am-HfO<sub>2</sub> with a surface OH concentration of 6.7 per nm², surface Hf atom (bonded to 6 O, and to F of the adsorbate; 3.3 Å below the adsorbate-free surface's top heavy atom) beside intact adsorbed SiMe3F, surface concentration Γ = 0.84 nm⁻²
functional: r²SCAN on r²SCAN+rVV10 geometries
remark: one small patch, and a learned potential made the glass
ground-state q<sub>Bader</sub>(Hf): 2.64 e
final-state Bader charge of Hf, including the core-hole charge: 2.79 e

clean Rh(111) surface, Hf atom (bonded to 3 N, H and C, and to 3 Rh of the surface) of intact adsorbed HfCp(NMe2)3, surface concentration Γ = 1.01 nm⁻²
functional: r²SCAN on r²SCAN+rVV10 geometries
remark: partly dissociated, with a bond stretched by over 18%
ground-state q<sub>Bader</sub>(Hf): 2.17 e
final-state Bader charge of Hf, including the core-hole charge: 1.99 e
increase in the adsorbate's Bader electron population with the core hole (an overestimate of the charge transfer): 1.01